DFT (r2SCAN) gives Cu4AgPt3 (Pmm2) a bulk elastic modulus of 186 GPa.
DFT (PBEsol) predicts that Zn3AuCa (Cmcm) has a bulk elastic modulus of 73 GPa.
PET-OMat-S (machine-learned potential) gives Ga2AuSc3 (P4/mmm) a bulk elastic modulus of 83 GPa.
PET-OMat-S (machine-learned potential) gives IrZrP (Pnma) a bulk elastic modulus of 212 GPa.
PET-MAD-S 1.6 (machine-learned potential) predicts that ZnCs2Si (Cmcm) has a bulk elastic modulus of 16 GPa.
CHGNet 0.3.0+D3(BJ) (machine-learned potential) predicts that NiLaO6I (P312) has a bulk elastic modulus of 128 GPa.
DFT (r2SCAN) gives HfSi (C2/c) a bulk elastic modulus of 161 GPa.
hybrid DFT (HSE06) predicts that CuNiWTi (P4mm) (remark: doubtful) has a bulk elastic modulus of 186 GPa.
PET-MAD-S 1.6 (machine-learned potential) gives Zn3Cu2PtHf3 (P-62m) (remark: doubtful: it relaxed to a cell whose proportions differ from the given one's by over 8%) a bulk elastic modulus of 135 GPa.
DFT (r2SCAN) predicts that AlAgSiSe4 (I-4) has a bulk elastic modulus of 38 GPa.
MACE-MPA-0 (machine-learned potential) gives CdCu2SiSe2Te2 (Fmm2) a bulk elastic modulus of 49 GPa.
MACE-MPA-0 (machine-learned potential) predicts that NbRh3In2 (P4/mmm) has a bulk elastic modulus of 152 GPa.
Stillinger-Weber (force field) predicts that ordered Cd0.8Hg0.2S0.2Te0.8 (R3m) has a bulk elastic modulus of 46 GPa.
DFT (PBEsol) predicts that ordered BaGaAlSe3.5S0.5 (Cm) has a bulk elastic modulus of 31 GPa.
DFT (PBEsol) predicts that PtRhMnMg (F-43m) has a bulk elastic modulus of 161 GPa.
DFT (r2SCAN) gives TiTa5NiPt (Pmm2) a bulk elastic modulus of 217 GPa.
PET-OMat-S (machine-learned potential) predicts that YFe2BSi (I4mm) has a bulk elastic modulus of 121 GPa.
DFT (PBEsol) gives ordered Hf0.25Zr1.75Au2In (Amm2) a bulk elastic modulus of 141 GPa.
SevenNet-0 (machine-learned potential) gives MgCa2Te2S (Immm) a bulk elastic modulus of 43 GPa.
DFT (PBEsol) gives CuScBaSe3 (P21/m) a bulk elastic modulus of 52 GPa.
PET-OMat-S+D3(BJ) (machine-learned potential) gives ordered In0.375Ga0.25Al0.375P (Pm) a bulk elastic modulus of 77 GPa.
DFT (r2SCAN) predicts that In3S4 (Fd-3m) has a bulk elastic modulus of 63 GPa.
DFT (PBEsol) gives MgIrP (P21/c) a bulk elastic modulus of 123 GPa.
rev-vdW-DF2 predicts that RbH2SeI (Pmma) has a bulk elastic modulus of 6 GPa.